Simulation summary

1. a 2-atom Cu cluster on Si(111), with one H on each top Si atom, lowest form found, unreacted with the surface: HSE06+D3(BJ)//r2SCAN+rVV10 (remark: the same calculation in r2SCAN+rVV10 missed its lab check; an atom lies within the surface; includes the cost of raising sunken adatoms to the surface; rests on an intact structure that is metastable against reacting with the surface) cluster binding energy per atom vs. separated adatoms on the surface (positive = bound) -0.05 eV, E_(N−1) + E_1 − E_N (adsorbed clusters and isolated adatom) -0.10 eV
2. clean Mo(110) surface, reaction [C4H9S]* + Ru(EtCp)2 → EtCp* + [C4H9S]Ru(EtCp) (Ru(EtCp)2 = bis(ethylcyclopentadienyl)ruthenium) at a full inhibitor layer of butanethiol (bound by BuSH → C4H9S* + ½ H2; 5.9 per nm²), at a gas pressure of 10 Pa, in a 1.54 nm² simulation cell: transition-state theory on r2SCAN+rVV10 (remark: not checked against measurements; a structure isn't fully relaxed; an inhibitor lifts off the surface, over an unknown barrier; from a constrained structure, not a true saddle; with estimated vibrations) lg(A/s⁻¹) for the forward reaction of the adsorbed reactant, T = 250 °C 12.9, decadic logarithm of the rate coefficient in s⁻¹ for reaction out of the adsorbed state at 250 °C -73.5
3. the gas-phase dissociation La(tBu)Cl2 → LaCl2 + tBu: r2SCAN-D4//ωB97X-D3(BJ) (remark: not checked against measurements) bond dissociation energy (BDE) at 0 K 2.26 eV
4. beryllium-doped HfO2, monoclinic P21/c polymorph, 3.12% cation-site substitution, 1.56% of O sites vacant as compensation, in-plane cell vectors of the polar phase's (001) plane scaled by +2% biaxial strain, own orientation of lowest energy, one special quasi-random Hf31BeO63 cell: r2SCAN+rVV10 (remark: not checked against measurements) shortest lattice parameter of the pseudocubic cell 5.094 Å, length of the middle pseudocubic axis 5.133 Å, long-axis lattice parameter of the pseudocubic cell 5.336 Å